The reaction O-Ta(NMe2)4* + OH → O-Ta(NMe2)3(OH)* + NMe2 (ligand's substitution by a radical; following O-H* + Ta(NMe2)5 → O-Ta(NMe2)4* + HNMe2; the grafted Ta is bonded to one O of the surface) on hydroxylated (101) surface of α-cristobalite SiO2, 4.9 OH nm⁻², all single silanols (1.63 nm² slab cell) was studied in r²SCAN+rVV10 (remark: not checked against measurements; a lower path may exist; an electron probably moves on adsorption; the saddle may be that of another motion; the surface has already gained unpaired spins), where its activation energy from the adsorbed state equals 1.00 eV and its energetic span of the reaction path, desorption included (largest rise from any state to a later one) equals 1.12 eV.